Calculations on a surface Y atom (bonded to 5 O, and to Cl of the adsorbate; 1.3 Å below the adsorbate-free surface's top heavy atom; one of 2 alike) beside intact adsorbed MoO2Cl2 on uncovered (111) face of Y₂O₃ in its bixbyite form (coverage 0.52 per nm²) with PBEsol ΔSCF on r2SCAN+rVV10 geometries (remark: its lab check passed, but had no case like this; partly dissociated, with a bond stretched by over 18%; at best metastable, as a reacted form is lower; less sure for a transition metal in a compound) yield a core-level Y 3d5/2 binding-energy shift (relative to the substrate's own line) of 0.21 eV.